| Formula | Space group | Method | Result |
|---|---|---|---|
| SrNiBi3 | Pmn2_1 | r²SCAN+rVV10 | average volume per atom 27.8 Å3/atom |
| ZrAuZnSn | Pmmm | r2SCAN meta-GGA | DOS at the Fermi level 0.32 per eV per atom |
| Ba2CaO2F2 | I4/mmm | r2SCAN meta-GGA | B0 69 GPa |
| C10H10Cl2N2 | P-1 | r²SCAN+rVV10 | n(C 2p) per atom summed over filled states 2.8; centre of gravity of the occupied C 2p states with respect to the top of the valence band -4.95 eV; n(H 1s) per atom summed over filled states 0.7; centre of gravity of the occupied H 1s states with respect to the top of the valence band -5.24 eV; n(N 2p) per atom summed over filled states 3.4; centre of gravity of the occupied N 2p states with respect to the top of the valence band -4.21 eV |
| GaAlSe2 | I4/mcm | r2SCAN meta-GGA | in-plane (ab) electron effective mass 0.40 m_e; electron effective mass along the c axis 0.25 m_e |
| La3AgSiTe7 | P63 | r²SCAN+rVV10 shifted to the HSE06 gap | refractive index at 589 nm (E ⊥ c) 3.78; refractive index at 589 nm for light polarized along c 3.65 |
| K3Bi2PaO9 | P-3m1 | r2SCAN meta-GGA | electron density-of-states effective mass 0.30 m_e; 300 K effective density of conduction-band states NC 4.2e+18 cm^-3; energy separation between the two lowest conduction bands 3.24 eV; hole effective mass 3.2 m_e; hole density-of-states effective mass 8.3 m_e; valence band effective density of states Nv at room temperature 6e+20 cm^-3 |
| YbAgSe2 | P2_12_12_1 | r²SCAN+rVV10 | dNN(Ag–Se) 2.66 Å; dNN(Yb–Se) 2.84 Å |
| NiRh2Te4 | C2/m | r2SCAN meta-GGA | dNN(Rh–Te) 2.63 Å; dNN(Ni–Te) 2.68 Å |
| Sr2Zn3Sn5 | Ibam | r2SCAN meta-GGA | mean Bader basin volume V_Bader of Sr 21.5 Å³; mean Bader basin volume V_Bader of Zn 20.2 Å³; mean Bader basin volume V_Bader of Sn 31.5 Å³ |
| YPdPtAl | P-6m2 | r2SCAN meta-GGA | N_4d(EF) of Y in states/(eV·Y atom) 0.64; N_4d(EF) of Pd in states/(eV·Pd atom) 0.13; N_5d(EF) of Pt in states/(eV·Pt atom) 0.16; N_3p(EF) of Al in states/(eV·Al atom) 0.66 |
| Cu4Zn3 | R-3 | r2SCAN meta-GGA | spectral extent of optical hyperbolicity 0.00 eV; ⟨ε2^inter⟩ (800–2500 nm) 2.5 |
| Zr2Au | I4/mmm | r2SCAN meta-GGA | unscreened free-electron (Drude) plasma energy 3.70 eV; smallest eigenvalue of the unscreened plasma frequency tensor 3.59 eV; ħω of the lowest plasmon 14.05 eV; −ε′/ε″ (633 nm) 0.03; absorptance averaged over the solar spectrum in the opaque limit 41 %; daylight transmission at 10 nm thickness 19 % |
| NaScS2 | R-3m | r²SCAN shifted to the HSE06 gap | refractive index at 589 nm (E ⊥ c) 2.51; refractive index at 589 nm for light polarized along c 2.30 |
| SrLaAgSeS2 | Cmcm | r²SCAN+rVV10 | hole effective mass along a 0.92 m_e; c-axis hole effective mass 1.1 m_e; mh* along b 3.9 m_e |
| Sc2P | Pnma | r2SCAN meta-GGA | average volume per atom 18.6 Å3/atom |